Calculated properties

ordered Cd0.75Zn0.25Te0.5Se0.5 (C2) by DFT-PBEsol → calculated band gap 0.64 eV
(1 0 0) alpha-divanadium pentoxide surface (Pmmn), 8.8 Å thick film by DFT-r2SCAN → electron affinity 5.70 eV [measured: V2O5 (Pmmn): electron affinity = 6.46 eV]
WHfSi (Pnma), substitutional Al on the Si site, 1 out of 8 by GAM (remark: doubtful: it includes the strain energy of another functional's geometry) → substitution energy 1.86 eV
PdCoRh2Sc4 (R-3m), neutral B interstitial defect, 32-atom simulation cell, with respect to the elemental phases by DFT-r2SCAN → defect formation energy 1.02 eV
Cd4BeSSe4 (R3m) by DFT-r2SCAN → calculated band gap 1.30 eV
cadmium metatitanate (Pmc21), neutral Ti vacancy, 40-atom simulation cell, with respect to the elemental phases by DFT-HSE06 (remark: doubtful: it includes the strain energy of another functional's geometry) → defect formation energy 16.58 eV
GeSi13 (R3) by DSH → calculated widest gap near the Fermi level 1.095 eV, calculated gap between filled and empty levels 1.095 eV
(0 0 1) TaTi2Si6 surface (C222), 13.1 Å thick film by optB86b-vdW → work function 4.03 eV